DFT results

crystal & symmetry & case & theory & remark & result \\
\hline
monoclinic HfO₂ & #14 & pair made of interstitial copper and a sulfur atom occupying an oxygen lattice site (Cuᵢ–S(O)), in its lowest form at each charge & DFT-r2SCAN & not checked against measurements & relaxation volume for q = +1, EF at the VBM 7.1 Å3; relaxation volume in charge state +1 with the Fermi level at the conduction band minimum 8.0 Å3; formation energy shift per percent of tensile biaxial (001) strain, q = +1, at EF = EV -351 meV/%; strain derivative of the defect formation energy under uniaxial tension along [100], charge state +1, Fermi level at the VBM -2 meV/% \\
interstitial-type O defect near the boundary of non-crystalline HfO₂ on non-crystalline In₂O₃ & - & 1.1 Å into the amorphous In2O3 from interface 2, bonded to 2 In + 1 O at charge +2, bonded to 1 Hf + 3 In at charge -2 & DFT-HSE06 & one site in one model; the defect moves or rebonds away from this site; its depth differs with its charge & total spin magnetic moment (q = +2) 0.00 μ_B; shortest bond distance from the O atom, to a neighboring O, charge state +2 1.426 Å; atomic charge of O in the intrinsic atomic orbital basis, charge state +2 -0.44 e \\
wet-chemical oxidation of the Ge-Si bond of the SiGe model cluster GeH₂(OH)-SiH₃ by AcOOH with HF in water & - & 3 further explicit waters, etchant at 1 mol/L, its parts already together, multistep oxidation & r2SCAN-D4/SMD//B3LYP-D4 & this method missed its lab check & relative Gibbs energy of the pre-reactive complex (25 °C, separated reactants as zero) 12.7 kJ/mol; G(TS1) − G(separated reactants) for Si–O formation at 25 °C 82.4 kJ/mol; ΔG(INT) vs. separated reactants (bond intact, 25 °C) 48.3 kJ/mol; Gibbs energy of the second transition state relative to the separated reactants (Ge-O forms, Ge-Si breaks, O-O breaks and 3 H transfers, 25 °C) 41.0 kJ/mol; Gibbs free energy change from the separated reactants to the product complex at 25 °C -427.9 kJ/mol \\
polar o-ZrO₂ with 6.25% of the cations replaced by Ba and 3.12% of the O sites left vacant as compensation & - & (111) film at 0% biaxial strain, one quasi-random Zr30Ba2O62 cell, uniform polarization reversal with oxygen crossing the cation planes, through Pbcm & DFT-r2SCAN & not checked against measurements & energy barrier to polarisation reversal, ΔEb 121.5 meV per formula unit; energy offset of the reversed-polarization state from the starting state, without dopant migration 0.1 meV per formula unit; ferroelectric polarization Ps along c, half of the total reversal 2P_s 61.6 μC/cm2 \\
polar orthorhombic (Pca21) HfO₂ with Ca on 6.25% of the cation sites and Ta on 12.5% of the cation sites & - & stress-free, one quasi-random Hf26Ta4Ca2O64 cell, uniform polarization reversal with the polar and spacer layers swapping roles & r2SCAN+rVV10 & - & V‡ per cation site 35.25 Å3; computed electronic band gap (at the transition state) 4.35 eV \\
attack of water on silicon (modeled by the Si(SiH₃)(OH)₂-H cluster), aided by NH₃(aq), with rupture of the Si–H bond & - & 3 further explicit waters, etchant at 1 mol/L, associative path & ωB97M-V/SMD//B3LYP-D4 & this method missed its lab check & gas-phase electronic contribution to the activation free energy at 25 °C -0.8 kJ/mol; implicit-solvent correction to the activation free energy at 25 °C 14.5 kJ/mol; vibrational zero-point term in the activation Gibbs energy at T = 25 °C -0.5 kJ/mol; thermal correction to ΔH‡ at 25 °C (ZPE not included) -3.0 kJ/mol; entropy term (-TΔS) of the free energy barrier at 25 °C 59.0 kJ/mol \\
4H-SiC & - & pair made of a silicon-on-carbon antisite and a silicon-on-carbon antisite (Si(C)–Si(C)), 4H polytype, charge +2, Cs symmetry, local vibrational mode: the 3rd highest of 3, in a phonon gap & DFT-r2SCAN & its lab check passed, but had no case like this & isotopic shift Δν in the harmonic approximation (³⁰Si relative to ²⁸Si at the Si atom of the defect) -8.1 cm^-1 \\
the reactant complex of the gas-phase protolysis Hf(N(CH3)2)3Cp + CH3OH → Hf(N(CH3)2)2(CH3O)Cp + HN(CH3)2 & - & singlet & ωB97X-D3(BJ) & - & length of the Hf–N bond that is cleaved in the reaction 2.11 Å; bond order (Mayer) of the Hf–N bond broken on going from reactants to products 0.83; length of the H–O bond that is cleaved in the reaction 0.98 Å; bond order (Mayer) of the H–O bond broken on going from reactants to products 0.90; hafnium–oxygen distance for the bond that the reaction forms 3.75 Å; Hf–O Mayer BO (bond made in the reaction) 0.06 \\
BN & #216 & pair made of a nitrogen vacancy and a beryllium atom occupying a boron lattice site (V(N)–Be(B)), charge 0 & DFT-r2SCAN & such values missed their lab check, which had only other elements & B 1s ΔBE (initial state, defective minus perfect crystal, 3-atom average at 2.0 Å from the defect center) 0.49 eV \\
B3 AlSb & - & interstitial manganese (Mnᵢ) & DD-RSH-CAM & a lower state may be missing; a less sure level; this method missed its lab check on levels & E_ZPL (hole capture, initial charge +1) 0.91 eV; Franck-Condon shift dFC for capture of a hole by a center of charge +1 0.06 eV; peak photon energy emitted if hole capture by the +1 charge state is radiative 0.85 eV; emission linewidth at 300 K for hole capture by the +1 charge state 0.13 eV \\
cubic Sc₂O₃ & #206 & oxygen vacancy (V(O)), net spin 0 μB at charge +2 and 1 μB at charge +1 & DD-r2SCAN & - & (2+/+) thermodynamic transition level above the valence band edge 3.90 eV; (2+/+) thermodynamic transition level below the conduction band edge 2.81 eV \\
free-standing (100)-cut slab of CaF₂-type CeO₂ (Fm-3m) containing 6 cation planes & - & with 1 × (O replaced by NH) on each face per 29 Å² cell & r2SCAN+rVV10 & not checked against measurements & ECoN in cation layer 1 from the surface (mean of both sides) 5.6; ECoN in cation layer 2 from the surface (mean of both sides) 7.7; ECoN in cation layer 3 from the surface (mean of both sides) 7.9 \\